DFT-PBE gives a sheet of Ti2Se3S3 a lowest zone-centre optic mode frequency (negative when imaginary) of -35.61 cm^-1.